Compound; Symmetry; Case; Theory; Remark; ΔH_f [eV/atom]; experiment
Ti3AlC2; P63/mmc; -; rSCAN; doubtful: it includes the strain energy of another functional's geometry; -0.94; -
orthorhombic V2WMoSi8; Cmm2, no. 35; -; DFT-PBEsol; -; -0.53; -
tetragonal Y2CoIn8; P4/mmm, no. 123; -; SevenNet-0 (machine-learned potential); -; -0.33; -
HfTi2SnO8; Imm2; -; DFT-PBE; -; -2.78; -
tetragonal BaSrF4; P4/mmm, no. 123; -; DFT-PBEsol; doubtful: it includes the strain energy of another functional's geometry; -3.89; -
trigonal In4Al2P3Sb3; P3m1, no. 156; -; MACE-MPA-0 (machine-learned potential); -; -0.18; -
hexagonal CdSb; P6_3/mmc, no. 194; -; DFT-PBE; -; 0.12; CdSb (Pbca): formation enthalpy = -14.4 kJ/mol (298 K)
Fe2SSe; C222; -; PET-OMat-S (machine-learned potential); -; -0.17; -
cubic K2PdAgF6; Fm-3m, no. 225; -; vdW-DF-cx; -; -2.13; -
triclinic ZrSiGe2O8; P-1, no. 2; -; DFT-PBE; -; -2.21; -
monoclinic Co3Se4; C2/m, no. 12; -; DFT-r2SCAN; doubtful: it includes the strain energy of another functional's geometry; -0.27; Co0.75Se (alloy, γ): formation enthalpy = -54.5 kJ/mol, or -0.323 eV/atom (298.15 K, recalculated from 700 K with estimated heat capacity, electrochemical cell EMF)
cubic Cu3Co; Fm-3m, no. 225; -; DFT-PBEsol; not the ground state; 0.22; -
cubic In2PAs; F-43m, no. 216; -; LAK; doubtful: it includes the strain energy of another functional's geometry; -0.44; -
Hf2Ru2AsP; P-6; -; DFT (LDA); -; -1.00; -
WMo2ReSe8; P-6m2; -; PBE+D3(BJ); -; -0.50; -
cubic Li2TaNbO6; Fm-3m, no. 225; -; DFT-r2SCAN; -; -2.74; -
hexagonal CeHgSn; P6_3mc, no. 186; -; DFT-r2SCAN; doubtful: it includes the strain energy of another functional's geometry; -0.49; -
tetragonal Cd4ZnS3Te2; I4mm, no. 107; -; MACE-MPA-0 (machine-learned potential); -; -0.36; -
hexagonal Hf9W3CrAs; P6_3/mmc, no. 194; -; DFT-PBE; -; -0.24; -
tetragonal AgInS2; I4/mcm, no. 140; -; WC; -; -0.27; -
tetragonal V3In2O8; P4bm, no. 100; -; PBE+U; -; -2.09; -
monoclinic Sn3Ge4Te7; C2/m, no. 12; -; PET-OMat-S (machine-learned potential); -; -0.16; -
orthorhombic NbCr2Si6; C222, no. 21; -; DFT-PBE; -; -0.36; -
RbLi2SrSe4; I4mm; -; DFT (LDA); -; -1.25; -
orthorhombic GdNi8As2P3; Pmmn, no. 59; -; PBE+U; -; -0.54; -
PdPtGe; Amm2; -; PW91; doubtful: it includes the strain energy of another functional's geometry; -0.38; -
rhombohedral GaAlN2; R3m, no. 160; R3m configuration, 38% heteroatomic pairs; r2SCAN+rVV10; doubtful: it includes the strain energy of another functional's geometry; -1.18; -
trigonal Sc5AlN6; P31m, no. 157; -; PET-MAD-S 1.6 (machine-learned potential); -; -1.97; -
InAgO; Cmme; -; DFT-PBE; -; -0.32; -
SrCu2Sb2; P-3m1; -; DFT-PBE; -; -0.31; -
CaBe2Ge2-type SrPt2As2; -; -; SCAN; doubtful: it includes the strain energy of another functional's geometry; -0.94; -
MnMgSe2; R3m; -; DFT-PBEsol; "not the ground state; doubtful: it includes the strain energy of another functional's geometry"; -0.70; -